When cubic AgRhRuZr [F-43m, #216] is calculated with WC, the calculated band gap is 0.00 eV.

When cubic F4Ge [I-43m, #217] (at 3 gigapascals) is calculated with vdW-DF3-opt1, the calculated band gap is 4.77 eV.